Compound	Case	Functional	Remark	Result
amorphous 1:1:2 indium-gallium-zinc oxide	Zn atom (bonded to 4 O and 1 H; to 4 O without the defect; 1.70 Å from the defect) at an O vacancy holding one H (charge +1; as H on metal; the missing O was bonded to 1 In and 2 Zn; nearest metals Zn at 1.8 Å, Zn at 1.9 Å, In at 2.8 Å, Zn at 2.8 Å and Zn at 3.3 Å)	r2SCAN	not checked against measurements; a learned potential made the glass; without the cell's charged background, about 0.2 eV higher per unit of positive charge; with the core hole its sign may differ	initial-state Zn 1s core-level shift (CLS) from the mean Zn binding energy in the defect-free film 0.63 eV; initial-state Zn 1s core-level shift (CLS) from the same atom's binding energy in the pristine structure 0.63 eV
amorphous InGaZnO4	O atom (neighbours Ga at 1.84 Å (which has 4 O), Zn at 1.89 Å (3 O), Zn at 2.03 Å (4 O); 3.07 Å from the defect) at interstitial H (charge 0; as H on metal; nearest metals Zn at 1.7 Å, Zn at 1.7 Å, Ga at 3.1 Å, Ga at 3.2 Å and Zn at 3.4 Å)	r2SCAN	a learned potential made the glass; the structure isn't a minimum in HSE06; this form is never the stable one in HSE06	¹⁷O isotropic hyperfine coupling constant -10.7 MHz; ¹⁷O hyperfine principal value (smallest in magnitude) 4.3 MHz; principal ¹⁷O HFCC (middle in magnitude) 4.6 MHz; principal ¹⁷O hyperfine coupling constant of largest magnitude -41.0 MHz
3C-SiC crystal (F-43m) with 1.5×10²¹ tellurium atoms per cubic centimeter incorporated on 3.12% of its carbon sites	neutral dopants in a periodic supercell, undoped r2SCAN lattice parameters, without SOC	r2SCAN	not checked against measurements	calculated bandgap of the undoped material 1.720 eV
gaseous In(MeCp)3	-	PBE0-D3(BJ)	-	shortest In-C distance, centre to ligand 2.228 Å; d_max(In-C), center to ligand 3.361 Å; intrinsic atomic orbital charge on the central In 1.03 e; net Bader charge on the In center 1.30 e